Sr3PbCu2O6 [C2] was studied in vdW-DF-cx (remark: doubtful: it includes the strain energy of another functional's geometry), where its energy of mixing from Sr2CuO3 and Pb2CuO3 in the Immm structure equals -10.88 meV/atom.